compound	symmetry	case	method	remark	result
lutetium gallium oxide Lu3GaO6	R-3	point defect Pb_Ga (site 2 of 2), 1/4 substitution	MACE-MPA-0 (machine-learned potential)	-	energy of substitution 3.9 eV
Th-Rh compound ThRh2	P63/mmc	(10-10)-oriented surface, slab thickness = 4.0 Å	r²SCAN	-	work function 3.2 eV
indium telluride InTe	P63/mmc	nanosheet, 3 monolayers	LDA	-	electron affinity (EA) 4.4 eV
Ga3AlN4	Cm	neutral Ga vacancy (site 3 of 6), 32-atom cell, from the pure elements	PET-OMat-S+D3(BJ) (machine-learned potential)	-	formation energy 7.6 eV
HfSnS2Se2	P2/m	-	r²SCAN+rVV10	-	bulk modulus 34 GPa
MoSSe	P-3m1	nanosheet, 2 monolayers	HSE06@PBE	-	electron affinity (EA) 3.3 eV
cubic Ag2O	Pn-3m	(111) surface, 10.9 Å film	SevenNet-0 (machine-learned potential)	-	surface energy γ 0.5 J/m2
titanium niobium germanide TiNbGe4	F222	point defect Ta_Nb, with 25% tantalum	r²SCAN	-	lattice parameter a 5.022 Å; cell parameter along the b axis 8.680 Å; c 8.806 Å; average nearest-neighbor distance at the 10-coordinate dopant site 2.800 Å; atomic volume change ΔΩ/Ω0 0.023 %
SnGeO4	I41/a	-	rigid-ion Morse (force field)	-	mean atomic volume 11 Å³/atom
Na3ClI2	P-3m1	neutral point defect Na_i, 24-atom cell, chemical potentials of the pure elements	LDA	doubtful: it includes the strain energy of another functional's geometry	formation energy 1.3 eV
LiFeSSe	P3m1	(11-20)-oriented surface, slab thickness = 8.8 Å	LDA	doubtful	calculated band gap 0.0 eV
Ni-Cu compound Ni2Cu5	C2/m	(100)-oriented surface, slab thickness = 7.9 Å	MACE-MPA-0 (machine-learned potential)	-	surface energy γ 1.8 J/m2